Computed values

Q: What does DFT-PBE give for monoclinic Cs2NbSbW2O12 in C2/m (remark: doubtful: it includes the strain energy of another functional's geometry)?
A: The energy of mixing ΔE_mix (reference states: CsSbWO6 and CsNbWO6, both in space group Imma) is -3.149 meV/atom.